Within DFT-r2SCAN, Hf2Ni2Sb (P4/mbm, No. 127) is found to have an interband ε_2 at 3 eV of 17 and an interband ε_2 at 5 eV of 9.3. Within DFT-r2SCAN, La2CuSiN (P21/m, No. 11) is found to have an interband ε_2 at 0.5 eV of 15, an interband ε_2 at 0.75 eV of 18, an interband ε_2 at 1 eV of 17, an interband ε_2 at 1.25 eV of 13, an interband ε_2 at 1.5 eV of 11 and an interband ε_2 at 2 eV of 10. Within DFT-r2SCAN, Ti4Al2ON (P-3m1) is found to have an interband ε_2 at 3 eV of 13 and an interband ε_2 at 5 eV of 12. TaFeRuPt (Pmmm, No. 47) was studied in DFT-r2SCAN, where its interband ε_2 at 3 eV equals 26 and its interband ε_2 at 5 eV equals 9.8. Within DFT-r2SCAN, Sr2Ag3AuZn4 (P-4m2, No. 115) is found to have an interband ε_2 at 0.5 eV of 59, an interband ε_2 at 0.75 eV of 40, an interband ε_2 at 1 eV of 35, an interband ε_2 at 1.25 eV of 33, an interband ε_2 at 1.5 eV of 20 and an interband ε_2 at 2 eV of 12. Within DFT-r2SCAN, Nb3Ru3Ir2 (Pmmm, No. 47) is found to have an interband ε_2 at 3 eV of 30 and an interband ε_2 at 5 eV of 14. Within DFT-r2SCAN, FeCo2Ni9 (P4/mmm, No. 123) is found to have an interband ε_2 at 3 eV of 14 and an interband ε_2 at 5 eV of 4.1. Within DFT-r2SCAN, MgHf2Mo (P4/mmm) is found to have an interband ε_2 at 3 eV of 17 and an interband ε_2 at 5 eV of 9.5.